When a C atom (bonded to 3 H and C; one of 3 alike) of intact adsorbed AlEt3 on amorphous HfO2 with a surface OH density of 6.7 nm⁻² (coverage 0.84 per nm²) is calculated with PBEsol ΔSCF on r²SCAN+rVV10 geometries (remark: not checked against measurements; one small patch, and a learned potential made the glass), the C 1s XPS chemical shift vs. C bonded to 3 H and one C in gaseous triethylaluminium is -1.65 eV. We ran r²SCAN ΔSCF on the (Sn(Si)–C(i)) defect complex in Si (charge 0, atom: C with 3 Si at 1.74 to 1.79 Å, part of the defect) (remark: such values missed their lab check; one k-point can split like atoms by about 0.3 eV) and found that its C 1s core-level binding energy shift relative to substitutional C on the Si site in charge state 0 is -2.54 eV, its initial-state C 1s binding-energy shift with respect to the C_Si defect with charge 0 is -2.56 eV and its final-state component of the C 1s CLS (vs. C_Si with q = 0) is 0.02 eV.